With r²SCAN+rVV10, we obtain for the reaction O-H* + O-TaCl4* → (O)2TaCl3* + HCl (later ligand exchange; following O-H* + TaCl5 → O-TaCl4* + HCl; the grafted Ta is bonded to one O of the surface; one surface proton has also moved) on amorphous Ta2O5 with 4.7 OH per nm² (1.27 nm² cell) (remark: not checked against measurements; may be largely strain; one patch of a glass that a learned potential made) a reaction energy ΔE$_{r}$ to the isolated products of 0.47 eV and a reaction energy with products still adsorbed of 0.48 eV.
With r2SCAN meta-GGA, we obtain for an O atom (bonded to 1 Ga and 2 Zn; 3.44 Å from the defect) at an O vacancy holding two H (charge +2; as one H on metal and a hydroxyl; the missing O was bonded to 2 Ga and 1 Zn; nearest metals Zn at 1.7 Å, Ga at 1.8 Å, Ga at 3.0 Å, Ga at 3.1 Å and Ga at 3.6 Å) in a-GaZnO (Ga:Zn = 1:1) (remark: not checked against measurements; a learned potential made the glass; includes a lasting rearrangement of the glass; without the cell's charged background, about 0.2 eV higher per unit of positive charge; with the core hole its sign may differ) an initial-state contribution to the O 1s binding energy shift from the average over O atoms in the defect-free film of -0.21 eV and an initial-state chemical shift of the O 1s XPS binding energy from the same atom's defect-free value of 0.07 eV.